DFT results

In<sub>2</sub>Au<sub>2</sub>Sn<sub>3</sub> in #139 | MS1 (remark: doubtful: it includes the strain energy of another functional's geometry) | enthalpy of formation: -0.04 eV/atom
ordered Si<sub>0.5</sub>Sn<sub>0.5</sub> in #91 | PBEsol | atomic volume: 26.6 Å3/atom
CdSbTe<sub>2</sub>Cl in #12 | HSE12 | calculated band-gap energy: 1.64 eV
SrCoAlO6 in P-31c | r2SCAN | atomic volume: 12.6 Å3/atom
C<sub>12</sub>H<sub>4</sub>I<sub>4</sub>Te<sub>2</sub>S<sub>4</sub> in #2 | HSE06+D3(BJ) | enthalpy of formation: 0.25 eV/atom
V<sub>2</sub>PdAsS<sub>4</sub> in #149 | r2SCAN | density of states N(E) averaged over approximately E<sub>F</sub> ± 0.4 eV: 0.455 states/eV per atom
Sc<sub>5</sub>Ga<sub>3</sub> in #193 | r2SCAN | density of states N(E) averaged over approximately E<sub>F</sub> ± 0.4 eV: 0.973 states/eV per atom
ScAgCr2O8 in I-4m2, at 12 GPa | PBEsol+DMFT | largest long-lived d-shell local moment in the paramagnetic state: 0.058 Bohr magnetons | largest equal-time local magnetic moment of any d shell: 1.697 Bohr magnetons